* trigonal Al2PAs (P3m1, #156): DFT (PBE) electron effective mass 0.38 m_e
* rhombohedral Na2BiSbO6 (R3, #146): DFT (r2SCAN) electron effective mass 0.64 m_e
* rhombohedral Sc4Al3N7 (R-3m, #166): DFT (PBEsol) electron effective mass 0.34 m_e
* orthorhombic In2VPO8 (Amm2, #38), +3.6% biaxial strain in the (001) plane, other dimensions held: rev-vdW-DF2 electron effective mass 0.52 m_e
* 21R-SiC (R3m), +2% biaxial strain in the (0001) plane: GFN1-xTB (tight binding) electron effective mass 0.60 m_e [experiment: unstrained SiC (phase not stated): electron mass = 0.6 m_e]
* rhombohedral Cd2TiSnO6 (R3, #146): GLLB-SC electron effective mass 0.38 m_e
* orthorhombic SrPbAsBr (Pmm2, #25): GLLB-SC (remark: doubtful) electron effective mass 0.81 m_e
* orthorhombic ZrTi3O8 (C222, #21), +1.5% uniaxial strain along [010], other dimensions held: r2SCAN+rVV10 electron effective mass 0.72 m_e